Calculated properties

## monoclinic P2 Pd1 S6 (space group C2, no. 5)
rev-vdW-DF2 results
calculated band gap E_g: 0.65 eV

## V3WB8 (space group P6/mmm)
HSE06 results
calculated band gap E_g: 0.00 eV

## MnNi5 (space group Cmmm), (010) surface, 20.9 Å film
HSEsol results
calculated band gap E_g: 0.00 eV

## Ba2ZrS2Te2 (space group I4/mmm)
HSE06 results
calculated band gap E_g: 0.61 eV

## orthorhombic intermetallic IrCuAl2 (space group Cmme, no. 67)
rev-vdW-DF2 results
calculated band gap E_g: 0.00 eV

## orthorhombic intermetallic BaSr2Zn4 (space group Immm, no. 71)
N12 results
calculated band gap E_g: 0.00 eV

## triclinic F1 K1 O4 Se1 (space group P-1, no. 2)
r²SCAN0 results
calculated band gap E_g: 6.47 eV

## Sc5SiSe4, (100) film, about 9 Å thick ({310} on the underlying cubic axes)
LDA results
calculated band gap E_g: 0.00 eV

## orthorhombic Fe2 Ge1 O5(010) surface (space group Cmcm, no. 63), thickness t = 9.8 Å
HSE12s results
remark: doubtful
calculated band gap E_g: 2.63 eV

## rhombohedral Bi2 Po1 Se2 (space group R3m, no. 160), free-standing 2D crystal, 1L nanosheet
TASK results
calculated band gap E_g: 1.56 eV

## Sc2ZrNiCu2Al3 (space group Amm2)
LDA results
calculated band gap E_g: 0.00 eV

## EuAgCuGe2 (space group F222)
HSE06 results
calculated band gap E_g: 0.00 eV